Computed values

Within PBEsol+DMFT, a neutral strontium self-interstitial (Sr<sub>i</sub>) in trigonal Co1 O6 Ru1 Sr1 (P312, No. 149) (periodic cell with 27 atoms) is found to have a maximum PM-phase persistent d-shell moment of 1.792 Bohr magnetons and a largest instantaneous d-electron local moment of 2.316 Bohr magnetons.
A neutral niobium-on-titanium antisite defect (Nb<sub>Ti</sub>) in cubic Fe4 Nb1 Ti1 (F-43m, No. 216) (periodic cell with 24 atoms) was studied in PBEsol+DMFT, where its maximum PM-phase persistent d-shell moment equals 0.842 Bohr magnetons and its largest instantaneous d-electron local moment equals 2.004 Bohr magnetons.